DFT results

1. TiSi2 [P6_222, no. 180], C40, [-12-1-3](11-21) shear, all other σij = 0: r2SCAN meta-GGA length of the most stretched Ti–Si bond at 17.5% shear strain 2.919 Å, length of the most stretched Ti–Si bond at 21% shear strain 2.986 Å, length of the most stretched Ti–Si bond at 24.5% shear strain 3.094 Å, length of the most stretched Ti–Si bond at 26.2% shear strain 3.165 Å, length of the most stretched Ti–Si bond at 28% shear strain 3.352 Å